{"formula": "Mn2FeGa", "sg": "F-43m", "case": "-3% biaxial strain in the (001) plane", "xc": "PET-OMat-S (machine-learned potential)", "lowest q = 0 optical phonon frequency ν_opt (minus sign if imaginary) [1/cm]": 182.6}
{"formula": "AgIn2AsS2", "sg": "I-4m2", "case": "pressure: 1 GPa", "xc": "DFT-PBEsol", "lowest q = 0 optical phonon frequency ν_opt (minus sign if imaginary) [1/cm]": 34.83}
{"formula": "Al5P3AsSb", "sg": "R3m", "xc": "PET-MAD-S 1.6 (machine-learned potential)", "lowest q = 0 optical phonon frequency ν_opt (minus sign if imaginary) [1/cm]": 50.78, "mean phonon thermal conductivity κ_ph at a temperature of 300 K [W m⁻¹ K⁻¹]": 29.07, "lattice thermal conductivity perpendicular to the c axis at 300 K [W m⁻¹ K⁻¹]": 38.07, "c-axis phonon thermal conductivity κ_ph at T = 300 K [W m⁻¹ K⁻¹]": 11.06, "mean phonon thermal conductivity κ_ph at 300 K, excluding phonon-isotope scattering [W m⁻¹ K⁻¹]": 29.21}
{"formula": "SbGa3Se4Te2", "sg": "Cm", "xc": "DFT-r2SCAN", "lowest q = 0 optical phonon frequency ν_opt (minus sign if imaginary) [1/cm]": 32.08}
{"formula": "hafnium disulfide", "sg": "R-3m", "case": "pressure: 1.5 GPa", "xc": "HSE06+D3", "lowest q = 0 optical phonon frequency ν_opt (minus sign if imaginary) [1/cm]": 162.5}
{"formula": "KAsF4", "sg": "C2", "case": "ε_biax = +1.5% in the (001) plane", "xc": "DFT-PBEsol", "lowest q = 0 optical phonon frequency ν_opt (minus sign if imaginary) [1/cm]": 71.59, "⟨ε_∞⟩": 2.197, "orientationally averaged refractive index in the long-wavelength limit": 1.482}
{"formula": "gamma-GaSe", "sg": "R3m", "xc": "DFT (LDA)", "lowest q = 0 optical phonon frequency ν_opt (minus sign if imaginary) [1/cm]": 56.28}
{"formula": "K2PbGeBr6", "sg": "R3", "case": "at 6 GPa", "xc": "DFT-r2SCAN", "lowest q = 0 optical phonon frequency ν_opt (minus sign if imaginary) [1/cm]": 34.74}
{"formula": "RhCuTe4", "sg": "P2/m", "case": "under uniaxial strain of +1.6% in the [100] direction, other dimensions fixed", "xc": "SevenNet-l3i5 (machine-learned potential)", "lowest q = 0 optical phonon frequency ν_opt (minus sign if imaginary) [1/cm]": 27.63}
{"formula": "MgPb2SnSe4", "sg": "C2/m", "xc": "PET-OMat-S (machine-learned potential)", "lowest q = 0 optical phonon frequency ν_opt (minus sign if imaginary) [1/cm]": 44.35}
{"formula": "Rh2NiSb", "sg": "I4/mmm", "xc": "DFT-PBEsol", "lowest q = 0 optical phonon frequency ν_opt (minus sign if imaginary) [1/cm]": 114.0}
{"formula": "Fe2CrCSn", "sg": "P4/mmm", "case": "+3% uniaxial strain along [001]", "xc": "PET-OMat-S (machine-learned potential)", "lowest q = 0 optical phonon frequency ν_opt (minus sign if imaginary) [1/cm]": 92.77}
{"formula": "Si3Ge2Sn", "sg": "Imm2", "xc": "DFT-PBEsol", "lowest q = 0 optical phonon frequency ν_opt (minus sign if imaginary) [1/cm]": 68.41}
{"formula": "Sc6SiGeC2", "sg": "Fm-3m", "case": "ε_biax = -0.8% in the (001) plane", "xc": "DFT-r2SCAN", "lowest q = 0 optical phonon frequency ν_opt (minus sign if imaginary) [1/cm]": 79.19}
{"formula": "CoZnSi", "sg": "P2_1/m", "case": "constrained to the CoAlSi lattice", "xc": "DFT-PBEsol", "lowest q = 0 optical phonon frequency ν_opt (minus sign if imaginary) [1/cm]": 109.3}
{"formula": "tetragonal SiS2", "sg": "I-42d", "case": "+1.6% biaxial strain in the (001) plane, other dimensions held", "xc": "PET-OMat-S (machine-learned potential)", "lowest q = 0 optical phonon frequency ν_opt (minus sign if imaginary) [1/cm]": 103.6}